Within r2SCAN on r2SCAN+rVV10 geometries, a surface Ru atom (bonded to 9 Ru, and to 2 C of the adsorbate; 1.1 Å below the adsorbate-free surface's top heavy atom; one of 2 alike) beside reacted PhSH (split into C6H5S (on O and Ru) and H (on Ru)) on Ru(0001), with a quarter layer of O in hcp hollows (2×2) (coverage 0.99 per nm²) (remark: other products may be lower) is found to have a Ru Bader charge (ground state) of 0.09 e, an atoms-in-molecules (AIM) charge on Ru with the core vacancy present and its charge counted of -0.21 e and a spread of initial-state Ru 3d5/2 binding-energy shifts over like sites (maximum minus minimum) of 0.19 eV.